Cs$_{4}$O$_{4}$Pt [I4/m, No. 87]
functional: r2SCAN
formation energy: -1.18 eV per atom

CoNiRuSi$_{2}$ [Pmma, No. 51]
functional: optB88-vdW
theoretical band gap: 0.00 eV

FeGa$_{3}$Ge$_{2}$La$_{3}$ [P$\bar{6}$2m, No. 189], (10$\bar{1}$0) facet, t$_{film}$ = 18.5 Å
functional: PBEsol
work function: 3.02 eV

GeNi$_{14}$V [P4/mmm, No. 123], neutral germanium-on-nickel antisite defect (Ge$_{Ni}$) (site 4 of 5), relative to the pure elements, supercell of 32 atoms
functional: PBEsol
formation energy: 0.01 eV

Ba$_{3}$GeO [Pm$\bar{3}$m, No. 221]
functional: AM05
shear modulus (Hill average): 26.87 GPa
Young's modulus (Hill average): 66.05 GPa
elastic constant C11: 80.64 GPa
elastic constant C12: 20.66 GPa
elastic constant C44: 24.97 GPa
Poisson's ratio (Hill average): 0.229

Se$_{2}$TeY$_{4}$ [R$\bar{3}$m, No. 166], neutral interstitial selenium (Se$_{i}$), relative to the pure elements, supercell of 28 atoms
functional: BLYP
remark: doubtful: it includes the strain energy of another functional's geometry
formation energy: -2.71 eV

AuCu$_{3}$PdPt [I4/mmm, No. 139]
functional: LDA
density of states within about 0.4 eV of the Fermi level: 0.476 states/eV per atom

Rb$_{2}$S$_{4}$ScY [P$\bar{3}$m1, No. 164], (11$\bar{2}$0) facet, t$_{film}$ = 3.9 Å
functional: PET-OMat-S (machine-learned potential)
surface energy: 0.31 J/m²